Compound & Case & Functional & Remark & Initial-state oxygen 1s core-electron binding energy minus its mean value in the film without defects [eV] & ΔE_B(O 1s, initial state) with respect to the same site in the defect-free cell [eV] \\
\hline
a-InGaZnO (In:Ga:Zn = 2:1:3) & O atom (bonded to 2 In and 2 Zn; 3.17 Å from the defect) at an O vacancy holding two H (charge 0; as two H on metals; the missing O was bonded to 3 In and 1 Zn; nearest metals In at 2.0 Å, In at 2.1 Å, Zn at 2.5 Å, In at 2.6 Å and Zn at 3.2 Å) & r2SCAN & not checked against measurements; a learned potential made the glass; with the core hole its sign may differ & 0.04 & 0.04 \\